First-principles data

r²SCAN with HSE06 band edges predicts that an O substitutional on As (O_As) in As2CaGa2 (#194) (in the growth that favours it most) (remark: further charges may be stable) has a formation energy with Fermi level in mid gap of 1.37 eV.

DFT-r2SCAN gives the Be2Re(10-11) surface (#194) (terminated by half a plane of Re, with ReBe beneath) a work function of 4.81 eV.

DFT-HSE06 gives the B–F complex (B_Si–F_i) in 4H-CSi (remark: B_Si–F_i can rearrange into a lower defect) a net spin moment (charge 0) of 0 μB and a net spin moment (charge -2) of 0 μB.

DFT-r2SCAN gives Ag hopping between interstitial positions in diamond-cubic C (q = 0, unpaired electrons: 3) (remark: If the spin changes on the way, to 1 unpaired electrons, the barrier in r2SCAN could be as low as 4.51 eV; If the spin changes on the way, to 1 unpaired electrons, the barrier in HSE06 could be as low as 4.36 eV) a migration barrier (in all three dimensions) of 6.19 eV.